First-principles data

Crystal, Symmetry, Theory, Remark, Mixing energy relative to Al and In in the P63/mmc structure [meV/atom]
Al3In5, Amm2, GGA-PBEsol, doubtful: the cell and its end members may not have kept one structure, 136.3
Al5In3, Amm2, HSE, doubtful: the cell and its end members may not have kept one structure, 149.8